Calculated properties

triclinic La27MnIr17 (space group P1), dilute Mn solute by r²SCAN (remark: with the Mn on La) → dopant heat of solution ΔH_sol -0.03 eV, dopant solution enthalpy ΔH_sol at the solid solubility limit 0.09 eV, dopant relaxation volume -7.4 Å3, vacancy–solute binding energy Eb -0.01 eV
monoclinic CoCu47Sn16 (space group Cm), dilute Co solute by r²SCAN → dopant heat of solution ΔH_sol 0.49 eV, dopant solution enthalpy ΔH_sol at the solid solubility limit 0.49 eV, dopant relaxation volume -0.9 Å3, vacancy–solute binding energy Eb -0.02 eV
cubic Y16TiRh15 (space group Fm-3m), dilute Ti solute by r²SCAN (remark: with the Ti on Y) → dopant heat of solution ΔH_sol -0.45 eV, dopant solution enthalpy ΔH_sol at the solid solubility limit 0.61 eV, dopant relaxation volume -10.1 Å3, vacancy–solute binding energy Eb -0.03 eV
Cu24Al7Pb (space group Imm2), dilute Pb solute by r²SCAN → dopant heat of solution ΔH_sol 1.58 eV, dopant solution enthalpy ΔH_sol at the solid solubility limit 1.58 eV, dopant relaxation volume 12.2 Å3, vacancy–solute binding energy Eb 0.46 eV